First-principles data

compound, symmetry, method, remark, result
Cr5Re, "P2/m, #10", DFT (PBEsol), doubtful: it relaxed to a cell whose proportions differ from the given one's by over 8%, net magnetization 0.01 μB per atom
V7Ge, Pm-3, HSE06 hybrid DFT, doubtful: it includes the strain energy of another functional's geometry, ΔH_f -0.25 eV/atom